Simulation summary

We ran PBE+D3(BJ) on neutral N_i in trigonal InTlN2 in P3m1 (supercell of 32 atoms) (remark: doubtful: the moment doesn't fit the electron count, so bands are partly filled on this k-mesh) and found that its net spin magnetisation per cell is 1.718 Bohr magnetons and its largest local spin magnetic moment μ_spin is 0.499 Bohr magnetons.
We ran DFT (PBEsol) on Sb substituting for Cd in CdZn2S3 in P3m1 (1 in 4) (remark: doubtful: the moment doesn't fit the electron count, so bands are partly filled on this k-mesh) and found that its net spin magnetisation per cell is 0.887 Bohr magnetons and its largest local spin magnetic moment μ_spin is 0.182 Bohr magnetons.
When neutral V_Cu in rhombohedral CuBa2O2Cl in R-3m (supercell of 24 atoms) is calculated with PBE+D3, the net spin magnetisation per cell is 1.001 Bohr magnetons and the largest local spin magnetic moment μ_spin is 0.150 Bohr magnetons.
We ran PBE+D3(BJ) on Bi substituting for Se in WMoS3Se in P3m1 (1 in 4) (remark: doubtful: the moment doesn't fit the electron count, so bands are partly filled on this k-mesh) and found that its net spin magnetisation per cell is 0.613 Bohr magnetons and its largest local spin magnetic moment μ_spin is 0.083 Bohr magnetons.
When Bi_Te in hexagonal GaInSeTe in P-6m2 (1/8 substitution) is calculated with PBE+D3(BJ) (remark: doubtful: the moment doesn't fit the electron count, so bands are partly filled on this k-mesh), the net spin magnetisation per cell is 0.667 Bohr magnetons and the largest local spin magnetic moment μ_spin is 0.182 Bohr magnetons.
When Se_I (site 3 of 6) in 6H-PbI2 (1/24 substitution) is calculated with r2SCAN+rVV10, the net spin magnetisation per cell is 1 Bohr magnetons and the largest local spin magnetic moment μ_spin is 0.303 Bohr magnetons.
We ran DFT (PBE) on N substituting for O (5-fold site) in Na3SbO4 in P2/c (12.5% N) and found that its net spin magnetisation per cell is 1 Bohr magnetons and its largest local spin magnetic moment μ_spin is 0.557 Bohr magnetons.
We ran HSE06 hybrid DFT on Sb_Se (site 1 of 4) in monoclinic MoWS2Se2 in Pm (1/8 substitution) (remark: doubtful) and found that its net spin magnetisation per cell is 0.000 Bohr magnetons and its largest local spin magnetic moment μ_spin is 0.000 Bohr magnetons.
When a neutral F interstitial in zinc-blende SiGe in F-43m (32-atom cell) is calculated with r2SCAN+rVV10 (remark: doubtful), the net spin magnetisation per cell is 0.185 Bohr magnetons and the largest local spin magnetic moment μ_spin is 0.009 Bohr magnetons.
We ran r2SCAN+rVV10 on Cd_Li in layered alpha-AlLiO2 (1/16 substitution) and found that its net spin magnetisation per cell is 1 Bohr magnetons and its largest local spin magnetic moment μ_spin is 0.294 Bohr magnetons.
We ran DFT (PBEsol) on Sb_Si in 3C-SiC in F-43m (1/16 substitution) (remark: doubtful: the moment doesn't fit the electron count, so bands are partly filled on this k-mesh) and found that its net spin magnetisation per cell is 0.759 Bohr magnetons and its largest local spin magnetic moment μ_spin is 0.019 Bohr magnetons.
When N_O in alpha-quartz GeO2 (1/18 substitution) is calculated with r2SCAN+D3(BJ), the net spin magnetisation per cell is 1 Bohr magnetons and the largest local spin magnetic moment μ_spin is 0.628 Bohr magnetons.